Computed values

## In-Zn-O in the amorphous phase (In:Zn at. ratio 1:5), Zn atom (bonded to 4 O; to 3 O without the defect; 2.53 Å from the defect) at interstitial H (charge -1; as a hydroxyl; nearest metals Zn at 2.3 Å, Zn at 2.5 Å, Zn at 2.5 Å, Zn at 2.5 Å and In at 2.8 Å)
HSE06 on r2SCAN geometries results
remark: such values missed their lab check; a learned potential made the glass; it may ionize in a larger cell; metals trap two of the electrons, and in HSE06 such forms are almost never as stable as charge +1; includes a lasting rearrangement of the glass; the sign means little, as η is near 1
nuclear quadrupole coupling constant C_Q of ⁶⁷Zn: -25.4 MHz

## wurtzite AlN in P6_3mc, S_{N}–Li_{Al} center, charge state 0, total spin 1/2, point group approx. Cs
HSE06 results
total aluminum spin population: 0.01 electrons
total lithium spin population: 0.03 electrons
total nitrogen spin population: 0.93 electrons
total sulfur spin population: 0.04 electrons

## wurtzite GaN, N_{i}–Sc_{Ga} center, charge -1, atom: Ga with 5 N at 1.96 to 2.17 Å, 2.2 Å from the defect
PBEsol ΔSCF on r2SCAN geometries results
remark: such values missed their lab check, which had only other elements
binding-energy shift of the Ga 2p photoemission peak from its position in the defect-free material: -0.72 eV

## the gas-phase dissociative ionization e⁻ + La(NH2)(NEtMe)2 → La(NH2)(NEtMe) + NEtMe⁺ (rearranged) + 2 e⁻
r2SCAN-D4//ωB97X-D3(BJ) results
remark: not checked against measurements
thermodynamic threshold energy at 0 K: 8.57 eV

## HfSiO4 in I4_1/amd, Si_{Hf}–B_{Si} center, in the q = -1 charge state
r2SCAN results
avg. Bader charge (2 O sites, 1.1 Å from defect center): -1.53 e
q_Bader(Si) for one atom 1.2 Å from the defect center: 3.19 e
avg. Bader charge (2 O sites, 2.3 Å from defect center): -1.59 e
avg. Bader charge (2 O sites, 2.4 Å from defect center): -1.44 e
q_Bader(O) for one atom 2.8 Å from the defect center: -1.55 e
avg. Bader charge (2 Si sites, 3.1 Å from defect center): 3.18 e

## gas-phase ligand exchange SiH(N(CH3)2)3 + Al(CH3)3 → SiH(CH3)(N(CH3)2)2 + Al(N(CH3)2)(CH3)2
PBE0-D3(BJ)//ωB97X-D3(BJ) results
remark: not checked against measurements
enthalpy of reaction at 298 K: -28.2 kJ/mol

## 3C-SiC, Sc_{Si} defect, in the q = -1 charge state
r2SCAN + T-matrix results
remark: not checked against measurements; the defect's scattering is probably a little low; a charged defect's resonance can depend on the cell's size
lowest frequency of resonant phonon scattering, identified from phase shifts, sharp or broad: 6.4 THz

## gas-phase protolysis Mo((CH3)3CN)2Cl2 + HCOOH → Mo((CH3)3CN)2(HCOO)Cl + HCl
transition-state theory with Eckart tunneling on PBE0-D3(BJ)//ωB97X-D3(BJ) results
remark: the same calculation in ωB97M-V missed its lab check on rates; a lower saddle may exist
log₁₀ of the second-order rate constant (cm³ molecule⁻¹ s⁻¹) in the infinite-pressure limit at 100 °C: -18.7
log₁₀ of the second-order rate constant (cm³ molecule⁻¹ s⁻¹) in the infinite-pressure limit at 200 °C: -18.0
log₁₀ of the second-order rate constant (cm³ molecule⁻¹ s⁻¹) in the infinite-pressure limit at 300 °C: -17.4
log₁₀ of the second-order rate constant (cm³ molecule⁻¹ s⁻¹) in the infinite-pressure limit at 400 °C: -17.0

## In-Ga-O in the amorphous phase (In:Ga at. ratio 1:2), O atom (bonded to 1 In and 2 Ga at 1.85 to 2.10 Å) (the lower in coupling of 2 such), undefected host, quenched structure no. 7
HSE06 on r2SCAN geometries results
remark: such values missed their lab check; a learned potential made the glass
electric quadrupole coupling constant C_Q of the O-17 nucleus: 5.32 MHz

## In-Ga-Zn oxide (amorphous, 10:1:1 metal atomic ratio), O atom (neighbours In at 2.08 Å (which has 3 O), In at 2.12 Å (5 O), In at 2.26 Å (5 O), In at 2.52 Å (6 O); 2.87 Å from the defect) at an O vacancy (charge 0; the missing O was bonded to 4 In; nearest metals In at 1.4 Å, In at 2.1 Å, In at 2.2 Å, In at 2.5 Å and In at 3.8 Å)
LAK with a full core hole on r2SCAN geometries results
remark: such values missed their lab check; a learned potential made the glass; it may ionize in a larger cell
defect-induced shift of the same atom's O K-edge onset: -0.84 eV
centre-of-gravity shift of the O K-edge absorption spectrum with respect to the same atom in the defect-free cell: -0.24 eV

## Mo3Al in Pm-3n, vacancy-mediated Ca diffusion, Mo sublattice, paired with V_Mo, rich limits at the elemental references or the onset of spontaneous vacancy formation, other compounds not considered
r2SCAN results
remark: this method missed its lab check; an upper bound; diffusion in real samples may be far faster
activation energy for diffusion including vacancy formation in the molybdenum-rich limit: 6.07 eV
activation energy for diffusion including vacancy formation in the aluminum-rich limit: 5.72 eV

## O penetration into stepped Ir(211), initial state: most stable subsurface site down to 2.15 Å, final state: most stable site 2.15–4.3 Å deep, moving atom: the most weakly adsorbed of 4 O per cell (5.5 nm⁻²), others remain adsorbed
rev-vdW-DF2 + harmonic transition-state theory results
remark: not checked against measurements
log₁₀(k/s⁻¹) at 200 °C: -21.6
log₁₀(k/s⁻¹) at 300 °C: -15.5
log₁₀(k/s⁻¹) at 400 °C: -11.2

## a free-standing (211) film of 5 cation layers cut from antipolar orthorhombic (Pbca) ZrO2, indexed on a 10.1 × 5.3 × 5.1 Å cell, with 4 × (O replaced by 2 F) on each face per 91 Å² cell
r2SCAN+rVV10 results
remark: the same calculation in HSE06 missed its lab check; the k-mesh can miss a band edge
E_vac − E_VBM(bulk) averaged over both surfaces: 8.28 eV

## m-HfO2, H_{i}–In_{Hf} center, charge +1, spin 1/2, about C1 symmetry, nucleus: Hf with 7 O at 2.05 to 2.27 Å, 2.11 Å from the atom with the most spin
DD-PBE0 on HSE06 geometries results
remark: the isotropic part lacks core polarization
isotropic component of the ¹⁷⁷Hf hyperfine tensor: -15.6 MHz
¹⁷⁷Hf anisotropic hyperfine parameter b (A∥ = a + 2b): -0.63 MHz

## amorphous phase of CaMgSi2O6, one triplet O2 molecule, min.-energy site, 1 cell, d(center–nearest atom) = 2.24 Å in pristine glass, min. contact d(O···O) = 2.48 Å
r2SCAN+rVV10 results
remark: not checked against measurements; a learned potential made the glass; the search can miss sites where the gas takes an electron or reacts
E_sol (vs. free gas, < 0 if bound): 0.23 eV
zero-point energy (ZPE) contribution to the energy of solution: 0.05 eV

## the reaction Co(iPr-dad)2* → Co(iPr-dad)* + iPr-dad* on Co/Si-terminated CoSi(100) precovered with 3.8 I per nm², 1.56 nm² cell, iPr-dad: 1,4-diisopropyl-1,4-diazabutadiene
harmonic transition-state theory on optB88-vdW//rev-vdW-DF2 results
remark: the same calculation in rev-vdW-DF2 missed its lab check on clean surfaces' barriers; the barrier may be too high, as the path starts above the reactants' lowest state; the search may have missed a lower arrangement of the layer; a lower path may have been missed; any barrier to entering the layer is left out; DFT didn't follow the whole path; may be too fast, as any rise to the separated fragments isn't counted
base-10 logarithm of the reaction probability per incident gas molecule at 300 °C, if not blocked by the layer: -0.3

## clean (001)-oriented C54 TiSi2 surface, surface Ti atom (bonded to 8 Si, and to C of the adsorbate; 0.1 Å below the adsorbate-free surface's top heavy atom; one of 2 alike) beside reacted CF2 (split into CF (on Si and Ti) and F (on Ti)), surface coverage 0.64 nm⁻²
r2SCAN+rVV10 results
remark: the thin slab distorts; the surface is metastable, as it has a lower form; other products may be lower
min. Ti-Si bond distance: 2.49 angstrom
longest Ti–Si bond length: 2.81 angstrom
d(Ti–C_ads): 2.45 angstrom

## O3 on acac-precovered Rh(211) (1.7 acac/nm²), 1.78 nm² cell, acac: acetylacetonate
rev-vdW-DF2 results
remark: an adsorbed state may be short-lived; only a state on top of the layer, and a chemisorbed one may have been missed; it may split as it lands
adsorbate net charge from Bader charge analysis: -0.37 e
work-function difference between the surface with and without the adsorbate: 0.70 eV
highest-frequency harmonic mode of the adsorbate: 1061 cm-1

## CO2 on hydroxyl-covered β-Ga2O3(010), terminal OH density 5.8 nm⁻², bridging OH density 5.8 nm⁻², 0.73 intact molecules per nm²
RPBE-D3//r2SCAN+rVV10 results
remark: not checked against measurements
energy of adsorption, negative when adsorption is favorable: -0.28 eV

## gaseous ZnEt(tBu), name: (tert-butyl)(ethyl)zinc
binary-encounter-Bethe (BEB) theory on G0W0 levels//ωB97X-D3(BJ) results
remark: this method missed its lab check
maximum total electron-impact ionization cross section: 21.3 Å²

## Ga-Zn-O in the amorphous phase (Ga:Zn at. ratio 5:1), O atom (bonded to 3 Ga and 1 Zn; 3.96 Å from the defect) at an O vacancy holding one H (charge +1; as H on metal; the missing O was bonded to 3 Ga; nearest metals Ga at 1.9 Å, Ga at 2.0 Å, Ga at 2.3 Å, Ga at 3.4 Å and Ga at 3.4 Å)
r2SCAN results
remark: such values missed their lab check; a learned potential made the glass
electric quadrupole coupling constant C_Q of the O-17 nucleus: 4.18 MHz
quadrupolar asymmetry parameter ηQ: 0.44

## Q³ α-cristobalite SiO2(101) surface (4.9 SiOH nm⁻²), band of the O-H stretch of weakly hydrogen-bonded OH bonded to Si (the lower in wavenumber of 2 such; one mode per cell) at the reacting site after the step Mg-O-H* + HfCl4 → Mg-O-HfCl3* + HCl (earlier: MgCp2 binds at O-H and loses Cp as CpH, then H2O replaces the grafted group's Cp with OH, releasing CpH), A_cell = 1.6 nm²
PBEsol results
remark: such values missed their lab check in r2SCAN+rVV10; the product may have lower forms
harmonic normal-mode frequency: 3495 cm-1

## In-Ga-Zn oxide (amorphous, 4:1:1 metal atomic ratio), O atom (bonded to 4 In; to 3 In without the defect; 3.79 Å from the defect) at interstitial H (charge -1; as a hydroxyl; nearest metals Zn at 2.5 Å, In at 2.5 Å, In at 2.7 Å, In at 2.8 Å and In at 3.0 Å)
r2SCAN results
remark: not checked against measurements; a learned potential made the glass; metals trap two of the electrons, and in HSE06 such forms are almost never as stable as charge +1; includes a lasting rearrangement of the glass; without the cell's charged background, about 0.2 eV higher per unit of positive charge; with the core hole its sign may differ
ΔEB(O 1s, initial state) with respect to the pristine-film O average: -0.08 eV
initial-state chemical shift of the O 1s XPS binding energy from the same atom's defect-free value: 0.65 eV

## bare Ta(110), ordered monolayer of the phosphonic acid C8H19O3P (R-PO(OH)2 → RPO3* + H2, R = octyl), 4.35 molecules per nm², 1 per cell
rev-vdW-DF2 results
remark: not checked against measurements
reaction energy per molecule relative to the uncoated surface and gas-phase molecules (negative = favorable): -4.39 eV
areal reaction energy ΔE/A (uncoated surface and gas as reference, ΔE < 0 favorable): -19.1 eV/nm²
work function of the bare surface: 4.98 eV